Simulation summary

We ran r2SCAN on Pt5Cu3 (space group Cmmm, No. 65) and found that its volume is 14.0 Å³/atom.